Calculated properties

Al₂Ca₂O₅ (space group Ima2), Ge dopant on an Al site (4-fold site), 1/8 substitution; LDA; cell spin magnetic moment: 1 μ_B; maximum local spin moment: 0.549 μ_B
CoFeSi (space group P6̄2m), Ru dopant on a Co site, 1/9 substitution; HSE06; density of states N(E) averaged over approximately E_F ± 0.4 eV: 0.176 states/eV per atom; spin polarization ratio near the Fermi energy: 19.60 %; cell spin magnetic moment: 32 μ_B; maximum local spin moment: 3.055 μ_B
ZnPbTe₂ (space group R3m), two-dimensional (2D) nanosheet, thickness 1 layer; r2SCAN+D3(BJ) (remark: doubtful); CBM depth below vacuum: 4.1 eV
FeNi3Ga12 (space group Amm2); MACE-MPA-0 (machine-learned potential); shear modulus (VRH average): 38.96 GPa; Young's modulus (Voigt–Reuss–Hill average): 101.2 GPa; frequency of the highest optical mode at Γ in the computed cell: 290.9 cm^-1; NiGa₃–FeGa₃ mixing energy (P42/mnm endmembers as reference): -1.582 meV per atom; Poisson's ratio (Voigt–Reuss–Hill average): 0.299; isotropic aggregate V_P: 4.462 km s⁻¹
ordered Cd₀.₂Hg₀.₈S (space group I4̄); LDA; theoretical band-gap energy: 0.0 eV
Al₁₂Mo₃Ti (space group Cm), Nb dopant on a Mo site (site 1 of 3), 1/6 substitution; r2SCAN+SOC (remark: doubtful: the average over energy may be far from the value at the Fermi level itself, and can even change the other way); density of states N(E) averaged over approximately E_F ± 0.4 eV: 0.361 states/eV per atom
Ga₂Au₂MgSr (space group P3̄m1), Sn dopant on a Mg site, 1/9 substitution; LDA (remark: doubtful: it includes the strain energy of another functional's geometry); ΔE_sub: 1.2 eV
Rh3In4 (space group R-3m), (0001) surface, 7.2 Å film; LDA (VWN); density of states N(E) averaged over approximately E_F ± 0.2 eV: 0.601 states/eV per atom
AgZnPO4 (space group I-4); LMBJ; effective mass of electrons: 0.54 m_e
Ru₂YCP (space group Cmcm), (100) surface plane, slab thickness = 5.6 Å; HSE03; density of states N(E) averaged over approximately E_F ± 0.2 eV: 0.552 states/eV per atom
Co₃IrTe₈ (space group C2/m), two-dimensional (2D) nanosheet, thickness 1 layer; r2SCAN; density of states N(E) averaged over approximately E_F ± 0.2 eV: 0.489 states/eV per atom
AlTi₃C (space group C2/m), Au dopant on a Ti site, 1/21 substitution; r2SCAN+D3(BJ)+SOC; ΔE_sub: 2.2 eV